Computed values

With DFT-PBEsol, we obtain for Ti2Pt2GeSi (space group R3m) (remark: without LO-TO splitting) a top optical phonon of 325 cm-1.
With OFR2, we obtain for Sr2RuGa (space group R3m) a density of states within about 0.2 eV of the Fermi level of 0.831 states/eV per atom and a mean Fermi velocity of 3.582 10⁵ m/s.
Calculations on Ti3Ru2Cu (space group P4/mmm) with DFT (r2SCAN) yield a density of states within about 0.2 eV of the Fermi level of 0.680 states/eV per atom, a Drude plasma energy (mean over directions) of 3.881 eV, a Drude plasma energy (in the basal plane) of 4.119 eV, a Drude plasma energy (along c) of 3.352 eV, a resistivity times mean free path, ρλ (mean over directions) of 12.49 10⁻¹⁶ Ω m² and a resistivity times mean free path, ρλ (in the basal plane) of 11.09 10⁻¹⁶ Ω m².
With DFT-PBEsol, we obtain for Zn3AsBr3 (space group Pm) a bulk modulus of 24 GPa.
With DFT (r2SCAN), we obtain for SrCa2As2 (space group P-3m1) (-1.2% biaxial strain parallel to (0001)) a computed band gap of 1.98 eV.
With SOGGA, we obtain for Sc2AuGa3 (space group P3m1) a volume of 17.7 Å³/atom.
With DFT (r2SCAN), we obtain for Au2ZnSiTe4 (space group I-4) (at the lattice parameters of Ag2ZnSiTe4) (remark: without LO-TO splitting) a top optical phonon of 313 cm-1.
With rVV10, we obtain for Au2Bi2O2SSe (space group P4mm) (remark: without LO-TO splitting) a top optical phonon of 394 cm-1.
With DFT (r2SCAN), we obtain for Zr2NbMoN4 (space group Pmm2) a computed band gap of 0.00 eV.
With PET-MAD-S 1.6 (machine-learned potential), we obtain for In2Al4As3PSb2 (space group C2) a bulk modulus of 60 GPa.
With DFT (LDA), we obtain for MgHgS2 (space group R-3m) (+1% biaxial strain parallel to (0001)) a volume of 23.3 Å³/atom.
With DFT (r2SCAN), we obtain for Ca2Au2PSb (space group P3m1) (pressurized to 2 GPa) a lattice constant a of 4.450 Å, a lattice constant c of 7.865 Å, a density of 7.717 g/cm³, a mean distance to the nearest neighbour of 2.767 Å, a shortest distance from P to its first shell of neighbours of 2.574 Å and a longest distance from P to its first shell of neighbours of 2.574 Å.